First-principles data

crystal	system	method	remark	result
largely disordered Zr$_{3}$Au electrode on a-ZrO$_{2}$, with 4.5 interfacial O atoms per nm²	-	r2SCAN	a learned potential made the glass; this method failed its lab check	metal gate effective work function 3.497 eV
monolayer WSe2 on Au(110)	-	r2SCAN+rVV10 with HSE06 band edges	this method failed a lab check: a barrier's change between two contacts, against spectra	barrier height Φ$_{Bn}$ 0.669 eV; barrier height Φ$_{Bp}$ 1.081 eV
amorphous Ga0.8Mg0.2O1.4 on GaN	-	dielectric-dependent PBE0	a learned potential made the glass	theoretical E$_{g}$,ins 4.902 eV
Cd$_{0.6875}$Mg$_{0.3125}$S$_{0.4375}$Se$_{0.5625}$/CdS heterostructure (substrate: InP(001))	-	HSE06+SOC	-	conduction-band offset (CdS minus Cd$_{0.6875}$Mg$_{0.3125}$S$_{0.4375}$Se$_{0.5625}$) -0.294 eV; valence-band offset (Cd$_{0.6875}$Mg$_{0.3125}$S$_{0.4375}$Se$_{0.5625}$ minus CdS) 0.189 eV; theoretical band gap E$_{g}$ of Cd$_{0.6875}$Mg$_{0.3125}$S$_{0.4375}$Se$_{0.5625}$ 2.197 eV; theoretical band gap E$_{g}$ of CdS 2.092 eV
Fm-3m TiN(100) on Fm-3m NdTe(100)	-	r2SCAN+rVV10	-	separation work 0.79 J m-2; minimum distance across the interface d$_{min}$ 2.51 Å; Φ(TiN) − Φ(NdTe) -0.28 eV
hexagonal YCuO$_{2}$ (10$\bar{1}$0) on SiO$_{2}$ (110) [I$\bar{4}$2d]	-	r2SCAN+rVV10	-	minimum distance across the interface d$_{min}$ 1.63 Å
interface between W (110) and BaO-terminated BaZrO$_{3}$ (001)	-	r2SCAN+rVV10	the interface didn't stay intact; this method failed a lab check: a work of adhesion's change between two substrates	ideal work of separation (W$_{sep}$) 1.03 J m-2; metal–substrate work of adhesion W$_{a}$ (not exceeding 2σ_metal) 1.03 J m-2; Young contact angle θ$_{Y}$ 137 deg
Ti$_{5}$Si$_{3}$/Si (111) metal-semiconductor junction, with S segregation	-	r2SCAN	-	interface energy E$_{int}$ 0.14 J m-2
Sn replacing Al, Ga or In at the interface of In$_{0.5}$Al$_{0.5}$P grown on (001) In$_{0.5}$Ga$_{0.5}$P	at a coverage of 1.55 × 10¹⁴ atoms cm⁻²	HSE06	-	E$_{rel}$ (Ga site, In$_{0.5}$Ga$_{0.5}$P interior, main interface site = 0) -0.02 eV; energy difference ΔE when replacing Ga in the fourth In$_{0.5}$Ga$_{0.5}$P atomic layer, measured from the main interface site 0.01 eV; E(Ga site, 2nd In$_{0.5}$Ga$_{0.5}$P atomic layer) − E(main interface site) 0.00 eV; E$_{rel}$ (In site, In$_{0.5}$Al$_{0.5}$P interior, main interface site = 0) 0.00 eV
R-3m B6P(01-12) on P21/m V2O5(001)	-	r2SCAN+rVV10 with HSE06 band edges	-	valence-band offset (B$_{6}$P minus V$_{2}$O$_{5}$) 0.39 eV; conduction-band offset (B$_{6}$P minus V$_{2}$O$_{5}$) 0.76 eV
tetragonal WSi$_{2}$ (110) on bcc W (111)	-	r2SCAN+rVV10	-	separation work 4.83 J m-2; minimum distance across the interface d$_{min}$ 2.38 Å; Φ(WSi$_{2}$) − Φ(W) 0.03 eV
interface between Pd (001) and BeAl$_{2}$O$_{4}$ (100)	-	r2SCAN+rVV10	-	film–substrate separation 1.83 Å